4H-SiC, molybdenum substituting for silicon, 4H, Si(k) site, neutral charge state, 2 unpaired electrons, defect concentration 1×10²⁰ cm⁻³
functional: PBEsol (partly with r2SCAN force constants) + T-matrix and Boltzmann transport
remark: the same calculation in r2SCAN missed its lab check; leaves out scattering by the defect's spin or reorientation; from a small supercell, whose images affect the defect strongly
⟨τ_ph-def⁻¹⟩ at 2 THz (mass difference only): 0.59 ns⁻¹
⟨τ_ph-def⁻¹⟩ at 3 THz (mass difference only): 4.2 ns⁻¹
⟨τ_ph-def⁻¹⟩ at 4 THz (mass difference only): 25 ns⁻¹
⟨τ_ph-def⁻¹⟩ at 6 THz (mass difference only): 300 ns⁻¹
⟨τ_ph-def⁻¹⟩ at 8 THz (mass difference only): 75 ns⁻¹
⟨τ_ph-def⁻¹⟩ at 12 THz (mass difference only): 59 ns⁻¹